Computed values

DD-RSH-CAM run on zinc blende BP, Sn_P center finished: nearest-neighbour Sn–B distance, charge state -1 = 2.15 Å, off-centre displacement of the Sn atom at charge -1 = 0.01 Å